First-principles data

r2SCAN+rVV10 run on GeInSe (R-3m), (0001) facet, terminated by Se over In finished: cleavage energy = 16.5 meV/Å^2, mean in-plane tensile surface stress = 0.1 N/m
r2SCAN+rVV10 run on La2Te (I4/mmm), (103) facet, terminated by half a layer of La over Te finished: outward relaxation of surface La atoms relative to the slab center = -0.13 Å